First-principles data

Within r2SCAN, RuWTi₂ (110) in P4/mmm (10.9 Å slab) is found to have a density of states within about 0.2 eV of the Fermi energy of 1.089 states/eV per atom.
Within r2SCAN, ruthenium incorporated on the iron sublattice in FeIrCaGe₂ in I-4m2 (1 in every 5 substituted) is found to have a unit cell dimension a of 4.084 Å, a lattice parameter c of 10.60 Å, an average distance from the dopant site to its 4 nearest neighbors of 2.415 Å and a ΔV_atom/V_atom of 0.520 %.